Computed values

Crystal  Case  Functional  Length of the Zr–O bond to the ligand's alcohol group [angstrom]  Zr–O coordination distance for the bound carboxyl group [angstrom]  d(Zr–OH) [angstrom]  Shortest Zr–O(water) distance [angstrom]  Zr–H2O bond length (max) [angstrom]
aqueous species Zr(C₄H₄O₆)(OH)(H₂O)₄⁺  distorted pentagonal bipyramidal, singlet, ligand bound by 1 alcohol O and 1 carboxyl O, protonated at alcohol O and carboxyl O; ligand, in any protonation state: L-tartrate  B3LYP-D4/C-PCM with no outer waters  2.022  2.167  1.968  2.286  2.341